[r2SCAN + SOC] hexagonal zirconium(IV) sulfide (P6_3/mmc): SOC-induced valence-band spin splitting = 0.00 meV, valence-band spin-splitting coefficient α = 0.00 eV Å, conduction band spin-splitting energy = 0.00 meV, CB spin-splitting coefficient α = 0.00 eV Å